Simulation summary

[rev-vdW-DF2] AlIn3Sb3N (R3m, rhombohedral): ΔE_mix vs. P-43m In4Sb3N and P-43m Al4Sb3N = -20.19 meV atom⁻¹